Computed values

Q: What does PBE0-D3(BJ) give for the gas-phase reaction ZrCl4(thf) → ZrCl4 + THF (thf: tetrahydrofuran)?
A: The Zr-O distance to the leaving ligand in the reactant is 2.312 Å, the total Wiberg-Mayer bond order to the leaving ligand is 0.29, the relaxed force constant of the bond that breaks is 80 N/m, the Bader charge on the leaving ligand in the reactant is 0.06 e and the electronic dissociation energy to unrelaxed fragments is 127 kJ/mol.

Q: What does transition-state theory on rev-vdW-DF2//r2SCAN+rVV10 give for the reaction CoCp2 → C10H9Co* + H* (by C-H scission; CoCp2 = bis(cyclopentadienyl)cobalt) at a full inhibitor layer of butanethiol (bound by BuSH → C4H9S* + ½ H2; 6.1 per nm²), less one molecule per cell, on clean Cu(111) (1.48 nm² supercell, gas pressure 10 Pa) (remark: not checked against measurements; with estimated vibrations)?
A: The Arrhenius activation energy of the reaction from the adsorbed state (250 °C) is 2.06 eV, the log10 of the rate constant of the reaction from the adsorbed state in s⁻¹ (250 °C) is -8.6, the log10 of the reverse rate constant in s⁻¹ (250 °C) is 8.0 and the log10 of the reaction probability per collision (250 °C) is -22.4.

Q: What does LDA give for wurtzite ZnO co-doped with Li (4.17% of cation sites) and Ga (4.17% of cation sites) (zero external stress, random alloy modelled by one Zn44Li2Ga2O48 SQS) (remark: not checked against measurements)?
A: The longitudinal sound speed along c at open circuit is 6.50 km/s.

Q: What does r2SCAN+rVV10 give for the reaction N2H4(g) → NH2* + NH2* (dissociative adsorption; NH2 goes to the Ga atom and NH2 to the N atom) at two top atoms that surface each other across a trough (bare Ga and bare N) on clean (10-10) surface of GaN (in-plane supercell area 1.32 nm²) (remark: this method missed its lab check on barriers)?
A: The activation barrier (from the adsorbed state) is 2.47 eV, the transition-state energy (relative to the separated reactants) is 0.29 eV and the reverse barrier is 1.99 eV.

Q: What does ωB97M-V//ωB97X-D3(BJ) give for the gas-phase dissociative ionization e⁻ + BF3(OMe2) → BF3 + Me2O⁺ + 2 e⁻ (remark: not checked against measurements)?
A: The thermochemical threshold energy at 0 K is 10.33 eV.

Task: estimate the LDA result for Sc/Ta co-substituted Pca2₁ HfO2 (Sc on 6.25% of cation sites, Ta on 6.25% of cation sites) (zero external stress, one Hf28Sc2Ta2O64 SQS supercell, one domain, index 1 for the long axis and 3 for the polar axis, pointing along P relative to fluorite) (remark: not checked against measurements).
Answer: elastic constant C44 95 GPa, elastic constant C55 100 GPa and elastic constant C66 142 GPa

Q: What does vdW-DF2 give for SiMe3(OMe) adsorbed on bare Rh(111) (intact molecule, surface coverage 1.01 nm^-2) (remark: the same calculation in r2SCAN+rVV10 missed its lab check)?
A: The adsorption energy (negative if bound) is -0.57 eV.

Task: estimate the PBEsol on r2SCAN geometries result for Y substituting for Ru at the I1 intrinsic stacking fault on (0001) in hexagonal Ru (elemental ruthenium) (space group P6_3/mmc) (remark: not checked against measurements; the reference site may not be converged).
Answer: segregation energy (on the site nearest the fault plane, negative if bound) -0.616 eV

Q: What does PBEsol + Landauer transport give for interstitial C at the asymmetric 61.9° grain boundary (1 -5 5)/(-7 -1 1) (Σ17) in fluorite CoSi2 (site ranked 2 of 107 from the most stable by a learned potential, 0.99 solute atoms per nm²) (remark: the same calculation in r2SCAN missed its lab check on pure metals' clean boundaries; may depend on the cell's size; may not be converged)?
A: The specific resistance added to the clean boundary's is -0.26 fΩ m², the specific resistance is 2.60 fΩ m², the mean electron reflection probability (incident from the (1 -5 5) grain) is 67.7 %, the mean electron reflection probability (incident from the (-7 -1 1) grain) is 67.5 % and the Landauer conductance per area is 0.2604 ×10¹⁵ S/m².

Task: estimate the rev-vdW-DF2 result for the band of the symmetric C-H stretch of CH2 bonded to C and Si (one mode per cell) at the reacting site after the step O-H* + Si(nPr)Cl3 → O-Si(nPr)Cl2* + HCl on α-cristobalite SiO2(101) with 4.9 single silanols per nm² (1.6 nm² cell) (remark: the product may have lower forms).
Answer: mean length of the stretching bonds 1.107 Å

Q: What does r2SCAN give for the (11-24)[1-100] symmetric tilt grain boundary in hcp Ti (remark: not checked against measurements; r2SCAN puts another bulk phase lower; the work of separation may be too high; may not be converged; may depend on the cell's size; the boundary is a wide layer)?
A: The work of separation is 3.77 J/m².

Q: What does CCSD(T)//ωB97X-D3(BJ) give for the gas-phase DEA reaction B(GeH3)Cl2 + e⁻ → B(GeH3)Cl + Cl⁻ (remark: not checked against measurements)?
A: The thermochemical threshold energy at 0 K is 1.53 eV.

Task: estimate the B2GP-PLYP-D3(BJ)//ωB97X-D3(BJ) result for gaseous MoH (name: molybdenum monohydride) (remark: not checked against measurements).
Answer: vertical ionization energy 7.57 eV and adiabatic ionization energy 7.56 eV

Q: What does r2SCAN-D4//PBE0-D3(BJ) give for the gas-phase reaction Co(acac)2 + H2 → CoH(acac) + Hacac (acac: acetylacetonato) (remark: not checked against measurements)?
A: The reaction enthalpy at 298 K is 182.5 kJ/mol.

Task: estimate the LAK on r2SCAN geometries result for an O atom (bonded to 4 Zn; 3.77 Å from the defect) at an O vacancy holding two H (charge 0; as two H on metals; the missing O was bonded to 2 In and 2 Zn; nearest metals Zn at 1.9 Å, In at 2.1 Å, In at 2.2 Å, Zn at 3.0 Å and Zn at 3.3 Å) in amorphous In-Zn oxide (In:Zn = 1:2) (remark: such values missed their lab check; a learned potential made the glass).
Answer: quadrupole coupling C_Q of ¹⁷O -0.87 MHz

Q: What does B2GP-PLYP-D3(BJ)//ωB97X-D3(BJ) give for the gas-phase dissociation ReO2(OMe) → ReO(OMe) + O (remark: not checked against measurements)?
A: The bond dissociation energy at 0 K is 7.17 eV.

Q: What does PBEsol give for an atomic S adsorbate on the (111)-oriented surface of cubic Ni (nickel) (space group Fm-3m) (unreconstructed vicinal (557) surface, close-packed A-type steps (square microfacet), terrace width 12.0 Å, one S per 7.3 Å of step length, S at a mid-terrace fcc hollow site, bound to 3 terrace Ni atoms)?
A: The magnetic moment of S is 0.0 μB.

Task: estimate the r2SCAN result for an O atom (bonded to 1 In and 2 Ga; 3.12 Å from the defect) at interstitial H (charge -1; as H on metal; nearest metals In at 1.8 Å, Zn at 2.0 Å, Ga at 2.9 Å, Ga at 3.0 Å and Ga at 3.2 Å) in InGaZnO4 in the amorphous phase (remark: not checked against measurements; a learned potential made the glass; usually not the lowest form at this charge; includes a lasting rearrangement of the glass; without the cell's charged background, about 0.2 eV higher per unit of positive charge; with the core hole its sign may differ).
Answer: initial-state O 1s binding-energy shift (relative to its element's mean in the defect-free film) -0.17 eV and initial-state O 1s binding-energy shift (relative to the same atom without the defect) -0.08 eV

Task: estimate the CCSD(T)//PBE0-D3(BJ) result for the gas-phase reaction IrH(PF3)4 + NH3 → Ir(NH2)(PF3)4 + H2 (remark: not checked against measurements; a species has a lower, rearranged form).
Answer: reaction enthalpy at 298 K 124.0 kJ/mol

Task: estimate the r2SCAN+rVV10 result for t-phase HfO2 (space group P42/nmc) with 25 cation% Ge (zero external stress, random alloy modelled by one Hf24Ge8O64 SQS) (remark: the tetragonal cell is distorted, and is tetragonal only on average; the cell is held, and may deform if free).
Answer: mean Born effective charge of Ge 4.17 e, mean Born effective charge of Hf 5.16 e and mean Born effective charge of O -2.45 e

Q: What does ωB97M-V/SMD//B3LYP-D4 give for the third transition state in the aqueous cleavage of the Si-O bond of SiF3-OSi(OH)3 (a cluster model of SiO2) by acid hydrolysis with H3O⁺ (3 further explicit waters, etchant at 1 mol/L, associative path; at this point: H transfer)?
A: The Si-O Wiberg bond order (bond to the leaving group) is 0.43, the intrinsic atomic orbital charge on the central Si is 2.04 e and the intrinsic atomic orbital charge on the leaving O is -0.90 e.

Task: estimate the r2SCAN result for an O atom (bonded to 2 In and 2 Ga; 3.76 Å from the defect) at an O vacancy holding one H (charge +1; as H on metal; the missing O was bonded to 2 In and 1 Ga; nearest metals Ga at 1.7 Å, In at 2.1 Å, In at 3.3 Å, In at 3.5 Å and Ga at 3.6 Å) in amorphous In-Ga-Zn oxide (In:Ga:Zn = 2:3:1) (remark: such values missed their lab check; a learned potential made the glass; the sign means little, as η is near 1).
Answer: quadrupole coupling C_Q of ¹⁷O -2.34 MHz and field-gradient asymmetry η 0.92

Q: What does ωB97M-V//PBE0-D3(BJ) give for gaseous Fe(iPr-fmd)3 (iPr-fmd: N,N'-diisopropylformamidinato) (remark: a ground state's spin is unsure)?
A: The ground-state spin multiplicity is 6.

Task: estimate the transition-state theory on rev-vdW-DF2//r2SCAN+rVV10 (no better than guessing on published processes) result for the initial uptake of RuO4 after the inhibitor butylamine (100 Pa; a full layer wherever it stays) on bare Ru(0001) versus methylated amorphous SiO2 (a model of SiOCH), with 2.8 Si-CH3 and 1.4 OH per nm² (gas-phase precursor at a pressure of 10 Pa) (remark: this method missed its lab check on sticking probabilities; first steps on ideal surfaces, not a film's selectivity; one patch of a glass that a learned potential made; the slab may have a lower form; this approach missed its lab check on selectivity; uptake on Ru(0001) may be too high; uptake on SiOCH may be too low).
Answer: log10 of the uptake rate on Ru(0001) over that on SiOCH (150 °C) 13.8, log10 of the uptake rate on Ru(0001) over that on SiOCH (250 °C) 11.9 and log10 of the uptake rate on Ru(0001) over that on SiOCH (350 °C) 10.6

Task: estimate the harmonic transition-state theory on optB88-vdW//rev-vdW-DF2 result for the reaction SiI2OH* → SiIOH* + I* on Si-terminated tetragonal MoSi2(112) (remark: the same calculation in rev-vdW-DF2 missed its lab check on barriers).
Answer: log10 of the forward rate constant in s⁻¹ (200 °C) 11.2, log10 of the forward rate constant in s⁻¹ (300 °C) 11.4, log10 of the forward rate constant in s⁻¹ (400 °C) 11.5 and log10 of the backward rate constant in s⁻¹ (300 °C, per site at unit coverages) 8.5

Q: What does LAK + Boltzmann transport with a constant mean free path give for Mg3Sn (space group P63/mmc) (r2SCAN structure) (remark: the same calculation in r2SCAN missed its lab check)?
A: The apparent carrier density from the size of the mean Hall coefficient at 295 K is 4.33 ×10²² cm⁻³ and the Hall mobility at 295 K per nm of mean free path is 1.30 cm²/(V s).

Q: What does rev-vdW-DF2//r2SCAN+rVV10 give for the reaction APTES → SiC9H23NO3* (in which the surface's N-Si bond parts; APTES = (3-aminopropyl)triethoxysilane) on amorphous Si3N4 with 4.3 NH2 and 4.3 NH per nm² (1.16 nm² cell) (remark: r2SCAN+rVV10 missed its lab check on barriers; its edge-sharing tetrahedra may be unusually reactive; one patch of a glass that a learned potential made; the slab has a lower form)?
A: The transition-state energy (relative to the separated reactants) is 0.22 eV.

Task: estimate the optB88-vdW//r2SCAN+rVV10 result for the reaction Mo(MeCp)(CO)2(NO) → O* + C8H7MoNO2* (Mo(MeCp)(CO)2(NO) = dicarbonyl(methylcyclopentadienyl)(nitrosyl)molybdenum) at a full inhibitor layer of acetylacetone (enol) (bound by Hacac → C5H7O2* + ½ H2; 3.3 per nm²) on clean Mo(110) (in-plane cell area 1.54 nm²) (remark: not checked against measurements; a spectator ligand has slipped on or left its metal; the inhibitors move aside, over an unknown barrier).
Answer: reaction energy (from the separated reactants to the adsorbed products) -0.92 eV

Task: estimate the PBE0-D3(BJ)/SMD//B3LYP-D4 with no outer waters result for the reaction [B(OH)3] + C6H8O7 ⇌ [B(C6H6O7)(OH)(H2O)] + H2O in aqueous solution (ligand, in any protonation state: citrate) (remark: not checked against measurements, and ωB97M-V/SMD's mean absolute error on binding constants is 8.1 log units).
Answer: log10 of the equilibrium constant at 25 °C -2.3

Task: estimate the HSE06 ΔSCF result for an O atom (bonded to 4 Hf at 2.12 to 2.63 Å; 2.6 Å from the defect's centre; 2.6 Å into the monoclinic HfO2 from the interface) at an O vacancy (charge -1; spin moment 1 μB; 1.5 Å into the monoclinic HfO2 from the interface) in a stack of HfO2 (monoclinic, (001) orientation) on SiO2 (amorphous) (remark: atoms' shifts narrowly missed their lab check; one small model of the interface; the mean of any spin-split line).
Answer: core-level O 1s binding-energy shift (relative to the same atom without the defect) -0.33 eV

Q: What does ωB97X-D3(BJ) give for gaseous AsCl2⁻ (singlet, anion of: arsenic dichloride) (remark: a ground state's spin is unsure)?
A: The harmonic wavenumber (mode 1 of 3 in ascending order) is 139 cm-1, the harmonic wavenumber (mode 2 of 3 in ascending order) is 326 cm-1 and the harmonic wavenumber (mode 3 of 3 in ascending order) is 359 cm-1.

Task: estimate the r2SCAN+rVV10 result for a free-standing Hf0.5Zr0.5O2 slab (parent phase: monoclinic P21/c, orientation: (-111), cation layers: 8) (plane-by-plane Hf/Zr ordering, uncovered surfaces) (remark: the same calculation in HSE06 missed its lab check; the k-mesh can miss a band edge).
Answer: ionisation energy (from the bulk band edge, face with the higher vacuum level) 7.24 eV and ionisation energy (from the bulk band edge, face with the lower vacuum level) 7.21 eV